r²SCAN+U run on cubic Cu1 Fe1 O6 Sr2 (Fm-3m, cubic) finished: calculated density = 5.76 g cm⁻³, DOS at E_F = 0.493 per eV per atom
r2SCAN run on orthorhombic Bi4 Mn1 (Cmmm, orthorhombic) finished: calculated density = 9.49 g cm⁻³, cohesive energy (E_coh) = 2.39 eV atom⁻¹, DOS at E_F = 0.51 per eV per atom
r²SCAN+rVV10 run on orthorhombic In1 S3 Sb1 (Pnma, orthorhombic) finished: calculated density = 4.67 g cm⁻³, energy relative to competing phases = -11 meV per atom, cohesive energy (E_coh) = 3.49 eV atom⁻¹
PBE run on orthorhombic Fe2N (diiron nitride) (Pnnm, orthorhombic) finished: calculated density = 7.38 g cm⁻³, energy relative to competing phases = 64 meV per atom, cohesive energy (E_coh) = 5.06 eV atom⁻¹, DOS at E_F = 0.81 per eV per atom; vs observed: Fe2N (phase not stated): density 7.08 g/cm³ (X-ray density)
r²SCAN+rVV10 run on rhombohedral As4 Mg7 Se6 Zr3 (R3m, rhombohedral), spin-unpolarized finished: calculated density = 4.98 g cm⁻³, cohesive energy (E_coh) = 4.30 eV atom⁻¹, DOS at E_F = 0.073 per eV per atom
r2SCAN run on cubic Cd1 Li1 Sr2 (Fm-3m, cubic) finished: calculated density = 3.52 g cm⁻³, energy relative to competing phases = 11 meV per atom, cohesive energy (E_coh) = 1.73 eV atom⁻¹, DOS at E_F = 0.94 per eV per atom
r²SCAN+rVV10 run on tetragonal O5 Te2 Ti2 Tm2 (I4/mmm, tetragonal) finished: calculated density = 6.63 g cm⁻³, energy relative to competing phases = 82 meV per atom, DOS at E_F = 0.21 per eV per atom
r2SCAN run on tetragonal C1 Mg1 Ni2 (P4/mmm, tetragonal) finished: calculated density = 4.86 g cm⁻³, energy relative to competing phases = 261 meV per atom, cohesive energy (E_coh) = 4.54 eV atom⁻¹, DOS at E_F = 0.42 per eV per atom
r²SCAN+U run on orthorhombic F7 Mo1 Tc1 (Cmmm, orthorhombic) finished: calculated density = 4.25 g cm⁻³, energy relative to competing phases = 45 meV per atom
r2SCAN run on tetragonal C3 Os1 Zr5 (P4/nmm, tetragonal) finished: calculated density = 8.17 g cm⁻³, energy relative to competing phases = 45 meV per atom, cohesive energy (E_coh) = 7.42 eV atom⁻¹, DOS at E_F = 0.37 per eV per atom
optB86b-vdW run on orthorhombic Bi1 Br2 Cu1 S1 (Cmcm, orthorhombic) finished: calculated density = 6.54 g cm⁻³, energy relative to competing phases = 54 meV per atom
r2SCAN run on orthorhombic As2 Mn1 (I212121, orthorhombic) finished: calculated density = 5.07 g cm⁻³, energy relative to competing phases = 150 meV per atom, cohesive energy (E_coh) = 3.14 eV atom⁻¹
r²SCAN+rVV10 run on orthorhombic Ba3 O9 Zr2 (Cmce, orthorhombic) finished: calculated density = 6.00 g cm⁻³, energy relative to competing phases = 83 meV per atom, cohesive energy (E_coh) = 6.17 eV atom⁻¹
r2SCAN run on cubic In3 Zr1 (Pm-3m, cubic) finished: calculated density = 8.07 g cm⁻³, cohesive energy (E_coh) = 3.50 eV atom⁻¹, DOS at E_F = 0.49 per eV per atom
rev-vdW-DF2 run on triclinic As1 K1 S1 Se1 (P1, triclinic) finished: calculated density = 3.26 g cm⁻³, energy relative to competing phases = -4 meV per atom
r2SCAN run on cubic Ga3 Nd4 Zn1 (Im-3m, cubic) finished: calculated density = 7.05 g cm⁻³, DOS at E_F = 0.637 per eV per atom